Simulation summary

Within HSE06, Ba$_{2}$LaTaSe$_{6}$ (R-3) (remark: without LO-TO splitting) is found to have a highest-frequency Γ mode without LO–TO splitting of 251 cm⁻¹. Within r²SCAN+D3(BJ)-ATM, SrCaOTe (P6$_{3}$mc) (remark: without LO-TO splitting) is found to have a highest-frequency Γ mode without LO–TO splitting of 561 cm⁻¹. Within PET-OMat-S (machine-learned potential), TaNbWMo$_{3}$ (Pm) (remark: without LO-TO splitting) is found to have a highest-frequency Γ mode without LO–TO splitting of 259 cm⁻¹. CaPbHf$_{2}$O$_{6}$ (Imm2) (ε$_{biax}$ = +2% in the (100) plane) was studied in PBEsol (remark: without LO-TO splitting), where its highest-frequency Γ mode without LO–TO splitting equals 771 cm⁻¹. MgYAu$_{2}$Cd$_{2}$ (P-3m1) ((0001) plane strained biaxially by +1.5%, remaining dimensions unchanged) was studied in HSE06 (remark: without LO-TO splitting), where its highest-frequency Γ mode without LO–TO splitting equals 224 cm⁻¹. KInO$_{2}$ (P6$_{3}$/mmc) (ε$_{biax}$ = +1% in the (11-20) plane) was studied in LDA (remark: without LO-TO splitting), where its highest-frequency Γ mode without LO–TO splitting equals 513 cm⁻¹. Within r2SCAN, Pd$_{3}$CuAg$_{2}$O$_{6}$ (P2/m) (with the lattice vectors of Pd$_{3}$Ag$_{2}$AuO$_{6}$) (remark: without LO-TO splitting) is found to have a highest-frequency Γ mode without LO–TO splitting of 560 cm⁻¹. Within HISS, CsRbSn$_{2}$O$_{3}$ (R-3m) (ε$_{biax}$ = -2.4% in the (10-10) plane) (remark: without LO-TO splitting) is found to have a highest-frequency Γ mode without LO–TO splitting of 743 cm⁻¹. ZnGa$_{3}$ (P-6m2) (with the lattice vectors of ZnAl$_{3}$) was studied in PBEsol (remark: without LO-TO splitting), where its highest-frequency Γ mode without LO–TO splitting equals 189 cm⁻¹. Within LDA, 2H-vanadium(IV) telluride (remark: without LO-TO splitting) is found to have a highest-frequency Γ mode without LO–TO splitting of 298 cm⁻¹. Within PBEsol, MgCd2S2Se (Imm2) (remark: without LO-TO splitting) is found to have a highest-frequency Γ mode without LO–TO splitting of 331 cm⁻¹. Ga2Al2AsSb3 (Cm) (on the lattice of Ga2Al2PSb3) was studied in PET-OMat-S (machine-learned potential) (remark: without LO-TO splitting), where its highest-frequency Γ mode without LO–TO splitting equals 333 cm⁻¹.